{"formula": "Fe12SiGe3", "sg": "Pm-3m", "xc": "MS2", "remark": "doubtful: the cells may be in different spin or electronic states, so their differences needn't come from the stated change", "magnetic moment [μB per atom]": 1.26}